crystal  symmetry  system  theory  remark  electron effective mass [m₀]  experiment
CdO5Zn4  I-4m2  keeping the MgZn4O5 lattice  r2SCAN meta-GGA  -  0.15  -
S  P3221  -  GGA-PBE  doubtful  1.67  -
Hf3O8Zr  P-4m2  -  revPBE  -  1.04  -
MgO3Si  R32  -1.2% uniaxial deformation along [1-100]  PBEsol+D3  -  0.37  -
SnSiO4  C2221  -  PBE+D3(BJ)  -  0.53  -
B1 BaSe  -  pressure: 0.5 GPa  r2SCAN meta-GGA  -  0.40  -
C2N2Se2Sr  C2/c  -  GGA-PBEsol  doubtful  1.49  -
Cs2SiF6  Fm-3m  on the lattice of Tl2SiF6  DFT-LDA  -  0.48  -
AlIn3N6Sc2  Amm2  -  GGA-PBEsol  -  0.19  -
BiSbSe2Te  R3m  -  DFT-LDA  doubtful: the gap is so narrow that the bands may be inverted  0.10  -
LiGaO2  P41212  -  DFT-LDA  -  0.40  -
HfZrO4  Pmmn  -1.5% biaxial strain in the (001) plane  GGA-PBEsol  -  0.94  -
GeP2Zn  Pna2_1  -  GGA-PBE  -  0.36  -
O2Sn  P3_121  -  r²SCAN+D3(BJ)  -  0.32  O2Sn (P42/mnm): electron mass = 0.3 m_e (density-of-states)
Na4SeSO8  F222  -3.6% uniaxial strain along [100], other dimensions held  r²SCAN+D3(BJ)  -  0.65  -
AlAsIn2P2  P3m1  -  GGA-PBE  -  0.06  -